A (010)-oriented surface of thorium nickel carbide (Th2NiC) [Cmcm, #63] (no spin) was studied in r²SCAN, where its surface energy equals 1.07 J m⁻². Within r2SCAN+rVV10, a (102)-oriented surface of AgCuZnGeTe4 [I-4, #82] is found to have a surface energy of 0.45 J m⁻². Within r2SCAN+rVV10, a (10-11)-oriented surface of β-sodium disulfide [P63/mmc, #194] is found to have a surface energy of 0.50 J m⁻². A (11-22)-oriented surface of magnesium manganese fluoride (Mg2MnF6) [P-31m, #162] was studied in r2SCAN+U, where its surface energy equals 0.72 J m⁻².